Simulation summary

Calculations on brittle cleavage along a (101̄0) sheet of B solutes occupying N lattice sites in tantalum mononitride (P6̄m2) (WC-type lattice, B density 2.95 nm⁻² or 1 in 4 primitive plane cells, charge-neutral cell, cut between atomic layers 1.70 Å apart, exposing N on one side and Ta on the other) with r2SCAN (remark: r2SCAN probably overstates the clean faces' magnetism; the guest affects this cut only indirectly) yield a rigid separation energy (at a rigid opening of 0.25 Å) of 0.604 J/m², a rigid separation energy (at a rigid opening of 0.45 Å) of 1.557 J/m², a rigid separation energy (at a rigid opening of 0.52 Å) of 1.920 J/m², a rigid separation energy (at a rigid opening of 0.65 Å) of 2.590 J/m², a rigid separation energy (at a rigid opening of 0.9 Å) of 3.771 J/m² and a rigid separation energy (at a rigid opening of 1.4 Å) of 5.292 J/m².
Calculations on brittle cleavage along a (100) sheet of Te solutes occupying Mo lattice sites in molybdenum (Im3̄m) (Te areal density 2.52 nm⁻², i.e. 1 per 4 in-plane primitive cells, uncharged cell, interlayer spacing 1.58 Å at the cut) with r2SCAN (remark: r2SCAN probably overstates the clean faces' magnetism) yield a rigid separation energy (at a rigid opening of 2.2 Å) of 5.176 J/m² and a rigid separation energy (rigidly separated, far apart) of 6.131 J/m².